aqueous conversion of [Nb(C6H4O2)(C6H5O2)(OH)2(H2O)] (distorted octahedral, singlet, ligand bound by 3 phenolic O, protonated at phenolic O) to [Nb(C6H4O2)2(OH)(H2O)2] (pentagonal bipyramidal, singlet, ligand bound by 4 phenolic O), balanced by liquid water; ligand, in any protonation state: catecholate; PBE0-D3(BJ)/SMD//B3LYP-D4 with no outer waters (remark: not checked against measurements); standard Gibbs energy change (ΔG°, 25 °C) 12.1 kJ mol⁻¹
aqueous conversion of [Mn(C2H6O7P2)(H2O)4]⁺ (octahedral, quintet, ligand bound by 2 phosphoryl O, protonated at alcohol O and phosphoryl O ×2) to [Mn(C2H7O7P2)(OH)(H2O)3]⁺ (octahedral, quintet, ligand bound by 2 phosphoryl O, protonated at alcohol O and phosphoryl O ×3), balanced by liquid water; ligand, in any protonation state: 1-hydroxyethane-1,1-diphosphonate; ωB97M-V/SMD//B3LYP-D4 with 12 explicit outer waters and a learned potential's vibrations (remark: not checked against measurements; unsure by about 10 kJ/mol); standard Gibbs energy change (ΔG°, 25 °C) 42.0 kJ mol⁻¹
aqueous conversion of [MoO3(C6H5O3)(OH)]²⁻ (octahedral, singlet, ligand bound by 1 carbonyl O and 1 phenolic O) to [MoO3(C6H5O3)(OH)(H2O)]²⁻ (octahedral, singlet, ligand bound by 1 phenolic O), balanced by liquid water; ligand, in any protonation state: maltolate; ωB97M-V/SMD//B3LYP-D4 with 12 explicit outer waters and a learned potential's vibrations (remark: not checked against measurements; unsure by about 10 kJ/mol); standard Gibbs energy change (ΔG°, 25 °C) 26.0 kJ mol⁻¹
the aqueous conversion of [Sc(C2HO4)(H2O)5]²⁺ (distorted pentagonal bipyramidal, singlet, ligand bound by 2 carboxyl O, protonated at carboxyl O) to [Sc(C2HO4)(H2O)6]²⁺ (square antiprismatic, singlet, ligand bound by 2 carboxyl O, protonated at carboxyl O), balanced by liquid water; ligand, in any protonation state: oxalate; r2SCAN-D4/SMD//B3LYP-D4 with no outer waters (remark: not checked against measurements); standard Gibbs energy change (ΔG°, 25 °C) 7.8 kJ mol⁻¹